Calculated properties

Task: estimate the r²SCAN result for Ir$_2$Mn$_6$N (Pmma).
Answer: density ρ 10.32 g/cm3, atomisation energy per atom 4.67 eV atom⁻¹ and density of states at the Fermi level 0.469 per eV per atom

Task: estimate the HSE06 result for CuInO$_3$SSr$_2$ (P4/nmm).
Answer: magnetic moment per atom 0.00 μ_B/atom

Q: What does r²SCAN give for AgTaO3 (Pnma)?
A: The E$_f$ is -2.23 eV atom⁻¹.

Task: estimate the r²SCAN result for BaCoLaO$_4$ (P4/nmm).
Answer: density ρ 6.95 g/cm3 and atomisation energy per atom 5.80 eV atom⁻¹

Task: estimate the r²SCAN result for YZn9 (P6/mmm) (no spin).
Answer: E$_f$ -0.13 eV atom⁻¹

Task: estimate the r²SCAN result for CPtSc$_3$ (P4/mmm).
Answer: V/N 16.9 Å³/atom

Task: estimate the r2SCAN+U result for CrF$_6$K$_2$Na (Fm-3m).
Answer: density ρ 3.17 g/cm3

Q: What does HSE06 give for CsCl-type thallium bromide (Pm-3m)?
A: The theoretical direct band gap is 2.46 eV.
Experiment gives it a smallest direct gap of 3.02 eV (CsCl structure, 4.2 K, X6+ to X6-).